First-principles data

* amorphous SiO2 with 4.1 OH per nm², etch step (*O)SiF3 + HF(g) → *OH + SiF4(g) (HF breaking the last Si-O back bond; once the site has reacted with 2 HF), at a site where one Si atom starts bonded to F at 1.56, F at 1.57, F at 1.57, O at 1.60 Å, 1.45 nm² cell: r2SCAN+rVV10 (remark: this method missed its lab check on barriers; a lower path may exist; one patch of a glass that a learned potential made; one site of one small amorphous model; the surface is metastable, as it has a lower form) activation barrier (from the adsorbed state) 1.23 eV, transition-state energy (relative to the separated reactants) 0.68 eV, reverse barrier (from the adsorbed products) 1.11 eV
* low-density amorphous InGaZnO4 (4.75 g/cm³), Zn atom (bonded to 4 O; 2.51 Å from the defect) at interstitial H (charge +1; as a hydroxyl; nearest metals Zn at 2.5 Å, In at 2.6 Å, Ga at 2.6 Å, Zn at 2.6 Å and Zn at 2.8 Å): HSE06 on r2SCAN geometries (remark: such values missed their lab check; a learned potential made the glass; includes a lasting rearrangement of the glass) quadrupole coupling C_Q of ⁶⁷Zn -40.0 MHz
* amorphous HfO2 with 6.7 OH/nm², reaction Hf(NMe2)4 → HfC8H24N4(H)* (in which the surface's O-H bond parts, with what it took from the surface in brackets; Hf(NMe2)4 = tetrakis(dimethylamido)hafnium) at a full inhibitor layer of benzenethiol (bound by PhSH + OH* → C6H5S* + H2O; 4.2 per nm²), less one molecule per cell,, 1.19 nm² cell: r2SCAN+rVV10 (remark: not checked against measurements; one patch of a glass that a learned potential made) reaction energy (from the separated reactants to the adsorbed products) -1.73 eV
* reaction of adsorbed BH3 with adsorbed Cl to give adsorbed BH2 and adsorbed HCl on Mo(110) pre-covered with 8.9 Cl atoms per nm², 1.12 nm² cell: harmonic transition-state theory on r2SCAN+rVV10//rev-vdW-DF2 (remark: the same calculation in rev-vdW-DF2 missed its lab check on clean surfaces' barriers; the layer rearranges into a higher form than its reference, and a lower one may exist) log10 of the forward rate constant in s⁻¹ (200 °C, per site at unit coverages) -0.5, log10 of the forward rate constant in s⁻¹ (300 °C, per site at unit coverages) 2.0, log10 of the forward rate constant in s⁻¹ (400 °C, per site at unit coverages) 3.8, log10 of the backward rate constant in s⁻¹ (300 °C, per site at unit coverages) 5.0
* diamond cubic Si, complex formed by a fluorine interstitial defect and a substitutional nitrogen atom, in its lowest form at each charge: DD-r2SCAN relaxation volume (charge 0) -9.6 Å³, slope of the formation energy with tensile biaxial strain in the (001) plane (charge 0, minimum over orientations) 62 meV/%, slope of the formation energy with tensile biaxial strain in the (001) plane (charge 0, maximum over orientations) 102 meV/%, slope of the formation energy with tensile strain under uniaxial stress along [110] (charge 0, minimum over orientations) -87 meV/%, slope of the formation energy with tensile strain under uniaxial stress along [110] (charge 0, maximum over orientations) 145 meV/%
* bare Ru(0001), reaction RuO4 → RuO3* + O*, 1.01 nm² cell, gas at 10 Pa: transition-state theory on r2SCAN+rVV10 (remark: this method missed its lab check on sticking probabilities; a higher saddle may lie on the way; a lower, reacted state exists; other bonds change too; the path was followed in a higher electronic state) log10 of the reverse rate constant in s⁻¹ (250 °C) 8.9, log10 of the reaction probability per collision (250 °C) 0.0
* an O vacancy near the interface of amorphous HfO2 on amorphous InGaZn4O7, 0.9 Å into the amorphous InGaZn4O7 from interface 2, total charge 0, reaction: the O vacancy + H2 → 2 H on its cations: RPBE (remark: one path at one site in one model; not checked against measurements) energy of the initial state relative to the neutral site alone and H2 in the gas 1.25 eV, energy of the final state relative to the neutral site alone and H2 in the gas 1.08 eV